Calculated properties

Calculations on ScInAlGaN4 (space group Imma) (+0.8% biaxial strain in the (010) plane) with PET-OMat-S (machine-learned potential) yield a strain energy per atom of 1.717 meV atom⁻¹ and an avg. in-plane stress (+ = tension) of 3.239 GPa.
Calculations on an ultrathin sheet of HfSe<sub>2</sub> (biaxial in-plane strain ε = +0.5%) with PBEsol yield a strain energy per atom of 0.646 meV atom⁻¹ and an avg. in-plane σ<sub>2D</sub> (tension > 0) of 0.542 N/m.